- InP(110) (clean surface), surface In atom (bonded to 3 P, and to O of the adsorbate; 0.5 Å below the adsorbate-free surface's top heavy atom; one of 2 alike) beside intact adsorbed MoO2Cl2, adsorbed at a surface density of 0.68 × 10¹⁴ per cm²: r²SCAN+rVV10 In-P bond length (min) 2.52 Å, longest In–P bond length 2.54 Å, length of the In-O bond to the adsorbed species 2.36 Å